AgRh [P4/mmm, no. 123]; DFT-PBEsol (remark: doubtful: the cell and its end members may not have kept one structure); enthalpy of mixing ΔH_mix with respect to pure Fm3̄m rhodium and Fm3̄m silver: 342.8 meV per atom